Task: estimate the r²SCAN+U result for orthorhombic CuO$_{4}$Tb$_{2}$ (Cmce).
Answer: crystal density 8.36 g/cm3 and decomposition energy (negative if stable) 5 meV atom⁻¹